Computed values

Mg14SiBi (space group Amm2)
functional: r2SCAN
Mg–Si nearest-neighbor distance: 3.03 Å
distance between nearest magnesium atoms: 3.10 Å
Mg–Bi nearest-neighbor distance: 3.12 Å

hexagonal titanium copper gallium nitride (Ti<sub>4</sub>CuGaN<sub>2</sub>) (space group P-6m2)
functional: r2SCAN
reflectance at a wavelength of 450 nm: 52 %
reflectance at a wavelength of 550 nm: 50 %
reflectance at a wavelength of 633 nm: 50 %
reflectance at a wavelength of 650 nm: 50 %

ilmenite-type LiAsO<sub>3</sub>
functional: r2SCAN
mean net atomic charge of Li from Bader analysis: 0.91 e
mean net atomic charge of As from Bader analysis: 2.87 e
mean net atomic charge of O from Bader analysis: -1.26 e

monoclinic sodium silver neptunium sulfide (NaAgNpS<sub>3</sub>) (space group P2<sub>1</sub>/m)
functional: r2SCAN
atomic volume: 24 Å³/atom